Computed values

compound; symmetry; system; functional; remark; theoretical smallest direct gap [eV]; expt.
thortveitite-type Ge₂O₇Sc₂; C2/m; -; HSE06; -; 6.363; -
FGeLaN₂; Cmcm; -2.4% axial strain along [100] at fixed cross-section; GW (G₀W₀@r2SCAN); -; 2.846; -
CsBaSbBr6; P312; -; GGA-PBEsol; -; 3.172; -
AsCsZn; P6₃/mmc; -; mBEEF; -; 0.677; -
MgLa2SiO6; C2/m; -; r²SCAN; -; 4.369; -
SrSnPbTe3; Imm2; -; HSE06; -; 1.479; -
Heusler AlNbRu₂; -; uniaxial [111] strain of +1.5%; HISS; doubtful; 0.870; -
O₇Sr₂Ta₂; Cmcm; P = 10 GPa; r2SCAN+SOC; -; 3.377; O7Sr2Ta2 (Cmcm) at ambient pressure: band gap 4.5 eV
Mg₂O₃Zn; I4/mmm; uniaxial [001] strain of -0.8%; HSE06; -; 5.228; -
AlAs₃B₂; P3m1; -; DD-RSH-CAM; -; 1.600; -
FrTl2NbS4; I-42m; +1.6% uniaxial strain along [110]; HSE06; -; 3.322; -
ordered Mg₀.₇₅Hg₀.₂₅O; C2/m; -; LDA; -; 1.276; -